At the r2SCAN+D3(BJ) level, a 2D slab of AgNCO (space group P2₁/m) (1 layer) shows a ΔE_f of -0.19 eV atom⁻¹.